Simulation summary

Zr5Si4 [P63/mcm], Ge substituting for Si (13-fold site), 1 in 16; GAM (remark: doubtful: it includes the strain energy of another functional's geometry); substitution energy 0.31 eV
MgZr2Mo [P4/mmm], neutral Mo on the Mg site, 32-atom cell, from the pure elements; DFT-PBEsol; defect formation energy 0.54 eV
Ag2CuPS4 [Aem2]; DFT-r2SCAN; mean electron mass 0.23 m_e
Ti5MoBi2 [I4/mmm], Ta substituting for Ti (14-fold site), 1 in 20; DFT-r2SCAN; density of states within about 0.4 eV of the Fermi level 0.838 states/eV per atom
Pt2Ag [P-3m1], (10-11) face, 13.6 Å film; HISS; calculated band gap 0.00 eV
ZrTiZnGa [I-4m2], Sc substituting for Zr, 1 in 8; DFT-r2SCAN; lattice constant a 4.198 Å; lattice constant c 7.671 Å; mean distance from the doped site to its 12 nearest neighbours 2.876 Å; change in volume per atom -0.092 %
Ni3AuBi8 [R-3], (0001) face, 7.5 Å film; WC (remark: doubtful: the cells may differ in a second way, such as a distortion that only some of them made, so their differences needn't come from the stated change); density of states within about 0.2 eV of the Fermi level 0.619 states/eV per atom
RhCoAl2 [Fm-3m], neutral Rh on the Co site, 32-atom cell; DFT-r2SCAN (remark: doubtful); density of states within about 0.4 eV of the Fermi level 0.352 states/eV per atom
Zr3NO [R-3], neutral N-site vacancy, 30-atom cell; DFT (LDA); density of states within about 0.4 eV of the Fermi level 0.471 states/eV per atom
Mg4IrPtSi2 [P-6m2], neutral Si vacancy (next to 3 Pt), 32-atom cell, from the pure elements; DFT-r2SCAN (remark: doubtful); defect formation energy 1.68 eV
Ti3Ni2AgAl15 [Cm]; HSEsol; calculated band gap 0.00 eV
Zr2TiC2 [C2/m], (010) surface, 7.0 Å film; r2SCAN+SOC (remark: doubtful: it includes the strain energy of another functional's geometry); surface energy 1.72 J/m2
Hf4S5SeTe2 [Pm], nanosheet, 2 layers; rev-vdW-DF2 (remark: doubtful); work function 5.08 eV
InS [Pnnm], Mn substituting for In, 1 in 16; DFT-PBEsol (remark: doubtful: it relaxed to a cell whose proportions differ from the given one's by over 8%); net spin moment of the cell 4 μB; largest spin moment on one atom 3.657 μB
Cd4HgSTe4 [R3m], Br substituting for S, 1 in 4; SevenNet-l3i5 (machine-learned potential); substitution energy -0.40 eV
Lu2O2Se [P-3m1], (11-20) face, 3.7 Å film; DFT-HSE06; mean distance to the nearest neighbour 2.224 Å; distance between the film's outermost nuclei 2.319 Å; shortest distance between two atoms 2.065 Å
Mo2S2TeSe [Imm2]; PET-MAD-S 1.6 (machine-learned potential); shear modulus (Hill average) 15.72 GPa; Young's modulus (Hill average) 43.27 GPa; highest zone-centre vibration of the computed cell 403.9 cm⁻¹; Poisson's ratio (Hill average) 0.377; longitudinal speed of sound in a polycrystal 3.602 km/s; transverse speed of sound in a polycrystal 1.603 km/s
NiS2 [Pnnm]; SOGGA; density of states within about 0.2 eV of the Fermi level 0.755 states/eV per atom
La3Au2Ag3 [P-62m], (10-10) face, 19.3 Å film; DFT-HSE06; calculated band gap 0.00 eV
AgNi2Pd2Sn [Imm2]; PET-OMat-S (machine-learned potential); volume 15.6 Å³/atom
RuRhCoNi2 [Cm]; r2SCAN+rVV10 (remark: doubtful: it includes the strain energy of another functional's geometry); energy of mixing from RuRhCo3 and RuRhNi3 in the Cm structure 6.272 meV/atom
Rh8Ni [I4/mmm], (001) surface, 3.8 Å film; DFT-HSE06; density of states within about 0.2 eV of the Fermi level 1.251 states/eV per atom
TaPd12Sn3 [P4/mmm], Ga substituting for Sn (site 2 of 2), 1 in 6; r2SCAN+SOC; density of states within about 0.4 eV of the Fermi level 0.227 states/eV per atom
SrMoF6 [R-3], Bi substituting for Mo, 1 in 4; DFT-r2SCAN (remark: doubtful: two programs disagree under PBEsol); lattice constant a 6.113 Å; change in volume per atom 0.067 %
Pt4In [Imma]; HISS; density of states within about 0.2 eV of the Fermi level 0.461 states/eV per atom
ZrAu2 [I4/mmm], (1 0 0) face, 3.5 Å film; BEEF-vdW; work function 4.93 eV
Pt3B2 [R-3c]; DFT-PBEsol; bulk modulus 267 GPa
Ti2MoCo2IrSi3 [Pm]; TM (remark: doubtful: it includes the strain energy of another functional's geometry); energy of formation -0.81 eV/atom
MnPd6In [P4/mmm], neutral In-site vacancy, 32-atom cell; r2SCAN+rVV10; density of states within about 0.4 eV of the Fermi level 0.803 states/eV per atom; spin polarisation near the Fermi level -10.20 %; net spin moment of the cell 20.42 μB; largest spin moment on one atom 4.255 μB
PtNi5 [P-3m1], (10-10) surface, 4.4 Å film; PBEsol+DMFT; calculated band gap 0.00 eV
Nb5Mo4 [P-3m1]; HSE12; density of states within about 0.2 eV of the Fermi level 0.546 states/eV per atom
Ag8Cu, (100) film, about 9 Å thick ({731} on the underlying cubic axes), with Pd for the outermost Ag; BEEF-vdW; work function 4.72 eV